1. V₃TiN₄ in Pm3̄m, cubic: hybrid DFT (HSE06) calculated energy gap 0.00 eV
2. NpFeZnO₆ in P3̄1c, trigonal: r2SCAN+U calculated energy gap 1.24 eV
3. PdNi₂Rb₂S₄ in Fmmm, orthorhombic: DFT (r2SCAN) calculated energy gap 1.14 eV
4. Rb3LaTm2S6 in C2/m: hybrid DFT (HSE06) (remark: 4f levels left out) calculated energy gap 3.32 eV
5. La₅Ge₄ in Pnma, orthorhombic: DFT (r2SCAN) calculated energy gap 0.00 eV
6. VS in Cmcm, orthorhombic: hybrid DFT (HSE06) calculated energy gap 2.67 eV
7. Na2Ce(CO3)(PO4) in P21/m: hybrid DFT (HSE06) calculated energy gap 4.55 eV
8. Cu₂FeLa₈ in C2/m, monoclinic: DFT (r2SCAN) calculated energy gap 0.00 eV
9. MnSrSi in P4/nmm, tetragonal: hybrid DFT (HSE06) calculated energy gap 0.16 eV
10. HfAg₃Cl₈ in C222, orthorhombic: hybrid DFT (HSE06) calculated energy gap 0.00 eV
11. Mg₂Te₃ in C2/c, monoclinic: hybrid DFT (HSE06) calculated energy gap 1.86 eV
12. Rb2NaTlCl4 in P2/m: hybrid DFT (HSE06) calculated energy gap 4.70 eV
13. Pd₂Pr₂O₅ in P4₂/m, tetragonal: hybrid DFT (HSE06) (remark: 4f levels left out) calculated energy gap 2.88 eV
14. RbFrAs₃ in Fmmm, orthorhombic: r2SCAN+rVV10 calculated energy gap 0.55 eV
15. N₄H₄ in Pmna, orthorhombic: hybrid DFT (HSE06) calculated energy gap 5.53 eV
16. Sn₂In₂Sr in R3̄m, rhombohedral: hybrid DFT (HSE06) calculated energy gap 0.00 eV
17. NbMnLi₃O₆ in C2, monoclinic: hybrid DFT (HSE06) calculated energy gap 3.77 eV
18. V3O5F in C2/m: hybrid DFT (HSE06) calculated energy gap 0.51 eV
19. CaEuO₂H₂Cl₂ in P3m1, trigonal: hybrid DFT (HSE06) calculated energy gap 2.69 eV
20. RbTl2PuCl8 in P2/m: hybrid DFT (HSE06) calculated energy gap 0.42 eV
21. Cs3Fe2Cl8 in C2/m: hybrid DFT (HSE06) calculated energy gap 0.00 eV
22. PdCo₄Se₈ in F4̄3m, cubic: DFT (r2SCAN) calculated energy gap 0.00 eV
23. BeGeSb₂ in I4̄2d, tetragonal: r2SCAN+rVV10 calculated energy gap 0.17 eV
24. Ba4RhAuCl2 in P2/m: hybrid DFT (HSE06) calculated energy gap 0.00 eV
25. RbCdS₂O₈ in P3̄, trigonal: hybrid DFT (HSE06) calculated energy gap 0.00 eV
26. TiU₃K₄O₁₂ in I4/mmm, tetragonal: hybrid DFT (HSE06) calculated energy gap 2.78 eV
27. Ag₃PO₄ in I4̄2m, tetragonal: hybrid DFT (HSE06) calculated energy gap 1.67 eV
28. Pt₅ScSb in P4/mmm, tetragonal: hybrid DFT (HSE06) calculated energy gap 0.00 eV
29. TlN₂F in Cm, monoclinic: hybrid DFT (HSE06) calculated energy gap 4.03 eV
30. CuPt₆Rh in C2/m, monoclinic: hybrid DFT (HSE06) calculated energy gap 0.00 eV
31. CsKPbO3 in C2/c: hybrid DFT (HSE06) calculated energy gap 2.86 eV
32. AgMn(IO3)3 in P-1: hybrid DFT (HSE06) calculated energy gap 3.38 eV